Computed values

Formula	System	Method	Remark	Initial-state oxygen 1s core-electron binding energy minus its mean value in the film without defects [eV]	ΔEB(O 1s, initial state) with respect to the same site in the defect-free cell [eV]
amorphous ternary oxide containing gallium and zinc in a mole ratio of 1 to 2	O atom (neighbours Ga at 1.84 Å (which has 4 O), Zn at 1.91 Å (3 O), Zn at 1.92 Å (4 O); 3.41 Å from the defect) at an O vacancy (charge +2; the missing O was bonded to 1 Ga and 3 Zn; nearest metals Zn at 2.3 Å, Zn at 2.8 Å, Zn at 3.3 Å, Zn at 3.3 Å and Zn at 3.6 Å)	r2SCAN meta-GGA	not checked against measurements; a learned potential made the glass; includes a lasting rearrangement of the glass; without the cell's charged background, about 0.2 eV higher per unit of positive charge; with the core hole its sign may differ	0.28	0.59
amorphous In-Ga oxide (In:Ga = 1:2)	O atom (of a hydroxyl; neighbours In at 2.14 Å (which has 5 O), In at 2.30 Å (5 O), Ga at 2.34 Å (6 O); H at 0.998 Å; 1.0 Å from the defect) at interstitial H (charge -1; as a hydroxyl; nearest metals In at 2.5 Å, In at 2.5 Å, In at 2.5 Å, Ga at 2.9 Å and Ga at 3.1 Å)	r2SCAN meta-GGA	not checked against measurements; a learned potential made the glass; metals trap two of the electrons, and in HSE06 such forms are almost never as stable as charge +1; includes a lasting rearrangement of the glass; without the cell's charged background, about 0.2 eV higher per unit of positive charge; with the core hole its sign may differ	0.47	0.75
amorphous In-Ga-Zn oxide (In:Ga:Zn = 3:1:1)	O atom (bonded to 1 In and 3 Ga; 3.55 Å from the defect) at an O vacancy holding two H (charge +2; as one H on metal and a hydroxyl; the missing O was bonded to 2 In and 1 Ga; nearest metals Ga at 1.7 Å, In at 2.3 Å, In at 2.9 Å, In at 3.3 Å and Zn at 3.4 Å)	r2SCAN meta-GGA	not checked against measurements; a learned potential made the glass; includes a lasting rearrangement of the glass; without the cell's charged background, about 0.2 eV higher per unit of positive charge; with the core hole its sign may differ	0.71	0.24
amorphous Ga-Zn oxide (Ga:Zn = 1:5)	O atom (bonded to 1 Ga and 3 Zn; to 1 Ga and 2 Zn without the defect; 3.15 Å from the defect) at interstitial H (charge -1; as a hydroxyl; nearest metals Zn at 2.2 Å, Zn at 2.4 Å, Zn at 2.4 Å, Zn at 2.4 Å and Zn at 2.8 Å)	r2SCAN meta-GGA	not checked against measurements; a learned potential made the glass; it may ionize in a larger cell; metals trap two of the electrons, and in HSE06 such forms are almost never as stable as charge +1; includes a lasting rearrangement of the glass; without the cell's charged background, about 0.2 eV higher per unit of positive charge; with the core hole its sign may differ	-0.31	0.07
amorphous ternary oxide containing indium and zinc in a mole ratio of 1 to 1	O atom (bonded to 1 In and 3 Zn; 3.39 Å from the defect) at interstitial H (charge +1; as a hydroxyl; nearest metals In at 2.6 Å, Zn at 2.6 Å, In at 2.6 Å, In at 2.7 Å and In at 3.2 Å)	r2SCAN meta-GGA	not checked against measurements; a learned potential made the glass; without the cell's charged background, about 0.2 eV higher per unit of positive charge; with the core hole its sign may differ	0.12	-0.09
amorphous ternary oxide containing gallium and zinc in a mole ratio of 1 to 1	O atom (bonded to 2 Ga and 1 Zn; 2.89 Å from the defect) at an O vacancy (charge 0; the missing O was bonded to 1 Ga and 2 Zn; nearest metals Zn at 1.4 Å, Ga at 1.7 Å, Zn at 1.9 Å, Ga at 3.1 Å and Ga at 3.4 Å)	r2SCAN meta-GGA	not checked against measurements; a learned potential made the glass; with the core hole its sign may differ	-0.08	-0.05
amorphous In-Ga-Zn oxide (In:Ga:Zn = 10:1:1)	O atom (bonded to 3 In and 1 Zn; 2.53 Å from the defect) at interstitial H (charge -1; as H on metal; nearest metals In at 1.9 Å, In at 2.0 Å, Zn at 2.5 Å, In at 3.0 Å and In at 3.6 Å)	r2SCAN meta-GGA	not checked against measurements; a learned potential made the glass; usually not the lowest form at this charge; without the cell's charged background, about 0.2 eV higher per unit of positive charge; with the core hole its sign may differ	-0.09	-0.32
amorphous ternary oxide containing indium and zinc in a mole ratio of 1 to 5	O atom (bonded to 4 Zn; 3.04 Å from the defect) at interstitial H (charge -1; as H on metal; nearest metals Zn at 1.7 Å, In at 1.9 Å, Zn at 2.7 Å, Zn at 2.8 Å and Zn at 3.0 Å)	r2SCAN meta-GGA	not checked against measurements; a learned potential made the glass; usually not the lowest form at this charge; includes a lasting rearrangement of the glass; without the cell's charged background, about 0.2 eV higher per unit of positive charge; with the core hole its sign may differ	0.12	0.13
amorphous indium gallium zinc oxide with an atomic ratio of In:Ga:Zn = 1:4:1	O atom (bonded to 1 In and 2 Ga; 3.88 Å from the defect) at interstitial H (charge -1; as a hydroxyl; nearest metals Ga at 2.3 Å, Ga at 2.4 Å, Ga at 2.6 Å, Ga at 2.7 Å and Ga at 2.8 Å)	r2SCAN meta-GGA	not checked against measurements; a learned potential made the glass; metals trap two of the electrons, and in HSE06 such forms are almost never as stable as charge +1; includes a lasting rearrangement of the glass; without the cell's charged background, about 0.2 eV higher per unit of positive charge; with the core hole its sign may differ	-0.36	-0.43
amorphous indium gallium zinc oxide with an atomic ratio of In:Ga:Zn = 5:1:3	O atom (of a hydroxyl; neighbours Ga at 1.97 Å (which has 4 O), In at 2.16 Å (5 O), Zn at 2.35 Å (5 O); H at 0.994 Å; 0.99 Å from the defect) at interstitial H (charge +1; as a hydroxyl; nearest metals Ga at 2.3 Å, In at 2.5 Å, Ga at 2.8 Å, In at 2.9 Å and Zn at 3.0 Å)	r2SCAN meta-GGA	not checked against measurements; a learned potential made the glass; includes a lasting rearrangement of the glass; without the cell's charged background, about 0.2 eV higher per unit of positive charge; with the core hole its sign may differ	1.07	0.81
amorphous ternary oxide containing gallium and zinc in a mole ratio of 2 to 1	O atom (bonded to 2 Ga and 1 Zn; 2.63 Å from the defect) at an O vacancy holding one H (charge -1; as H on metal; the missing O was bonded to 3 Ga; nearest metals Ga at 1.5 Å, Ga at 1.7 Å, Ga at 2.1 Å, Zn at 3.6 Å and Ga at 3.6 Å)	r2SCAN meta-GGA	not checked against measurements; a learned potential made the glass; metals trap two of the electrons; without the cell's charged background, about 0.2 eV higher per unit of positive charge; with the core hole its sign may differ	-0.01	-0.22
amorphous InGaZnO4 of low density (5.24 g/cm³)	O atom (bonded to 2 In and 1 Ga; 2.60 Å from the defect) at an O vacancy with one H 2.5 Å away (charge -1; as H on metal; the missing O was bonded to 1 In and 2 Zn; the metals nearest to the vacant site are Zn at 1.2 Å, In at 1.9 Å, Zn at 2.8 Å, Ga at 3.1 Å and Ga at 3.4 Å)	r2SCAN meta-GGA	not checked against measurements; a learned potential made the glass; metals trap two of the electrons, and in HSE06 such forms are almost never as stable as charge +1; without the cell's charged background, about 0.2 eV higher per unit of positive charge; with the core hole its sign may differ	-0.28	-0.15